Calculated properties

* S (C2/c), +3% shear strain between [010] and [001]: DD-RSH-CAM calculated band gap Eg 3.37 eV; vs expt.: unstrained S (native sulfur, Fddd): band gap 2.6 eV (approximate)
* SnPb2O4 (I4/mmm), on the lattice of Ba2SnO4: AM05 calculated band gap Eg 2.07 eV